When CoRh2Te4 (C2/m) is calculated with r2SCAN, the formation energy is -0.34 eV/atom.

When CH$_2$N$_6$O$_2$ (P$\bar{1}$) is calculated with r2SCAN+rVV10, the formation energy is 0.07 eV/atom.